First-principles data

[HSEsol] Cd2O8Ru3 in C2/m, #12 (remark: doubtful): calculated bandgap = 0.59 eV